| compound | system | method | remark | +1/0 trap level above the valence band edge of 4H-SiC [eV] |
|---|---|---|---|---|
| Si on C's site near the interface of SiO2 on 4H-SiC(1-100) | 2.1 Å into the 4H-SiC from interface 2, at a site bonded to 4 Si | TASK | one site in one model; a metastable level in HSE06; the same calculation in HSE06 missed its lab check | 0.08 |